DFT results

[band alignment (HSE06, as a correction to r2SCAN)] (010) Tb(SeO3)Cl surface [Pnma, no. 62]: lower of the HSE06 electron and hole injection barriers from cubic SiC at the lowest-energy surface = 1.80 eV